Within rev-vdW-DF2, cyclo-CH(O)CHCHCHCH_ads at the Ir(100) surface is found to have a minimum bond length from adsorbed-species oxygen to surface iridium of 2.12 Å, a minimum bond length from adsorbed-species carbon to surface iridium of 2.13 Å, an adsorbate O–C bond length of 1.44 Å and a d<sub>max</sub>(C-C) within the adsorbate of 1.53 Å.